Calculations on a (010) slab of ZnNi₂Sc₂ (about 8 Å thick (on the ordered crystal's own axes), with Pt for the outermost Ni) with DFT (PBEsol) yield a magnetization M of 0.0 μB per atom.
With PET-OMAD-S (machine-learned potential), we obtain for a neutral Al-on-As antisite (site 2 of 2) in GaAl2N2As (P1) (24-atom cell, from the pure elements) a defect formation energy of 2.6 eV.
Calculations on Ag₆Au₈Pt (R3̄) with DFT (PBEsol) yield a V/N of 17 Å3/atom.
With Stillinger-Weber (force field), we obtain for ordered CdSe₀.₅Te₀.₅ (I4̄2d) a single-crystal elastic constant C44 of 28.49 GPa, a ν_H of 0.280, a longitudinal sound speed in the polycrystalline material of 3.711 km/s, a transverse wave speed c_T in a polycrystalline solid of 2.053 km/s and an elastic-constant Debye temperature T_D of 217.5 K.
Calculations on Ti₃MgO₆ (R3̄) with r2SCAN meta-GGA yield a calculated smallest direct gap of 0.529 eV.
With r2SCAN+SOC, we obtain for LuNaSe₂ (R3̄m) a formation enthalpy of -1.9 eV atom⁻¹.
With r2SCAN meta-GGA, we obtain for La substituting for Ca in Ca2Pt3CuGa4 (P-4m2) (1 in 8) an average DOS within approximately ±0.4 eV of the Fermi level of 0.464 states/eV per atom.
With HSE06 hybrid DFT, we obtain for a Ga(Si) center in ZnCuAgSiTe₄ (I4̄) (1 in 4) a calculated largest E_g near the Fermi energy of 0.852 eV and a calculated E_gap (HOMO-LUMO) of 0.000 eV.
With r2SCAN meta-GGA, we obtain for a neutral V(Au) center (site 3 of 7) in CuAu₁₄Ge (Amm2) (32-atom cell) an average DOS within approximately ±0.4 eV of the Fermi level of 0.296 states/eV per atom.
Calculations on Bi₂InPd₆ (P6̄2m) with MACE-MPA-0 (machine-learned potential) yield a formation enthalpy of -0.3 eV atom⁻¹.
With MACE-MPA-0 (machine-learned potential), we obtain for a (100)-oriented surface of Cu₂GdSi₂ (I4/mmm) (4.0 Å film) a surface formation energy of 1.4 J/m^2.
With DFT (PBEsol), we obtain for Ru substituting for Nb in KNaLaNbO5 (P4/nmm) (1 in 4) (remark: doubtful: the cell isn't fully relaxed) a ΔE_sub of 7.3 eV.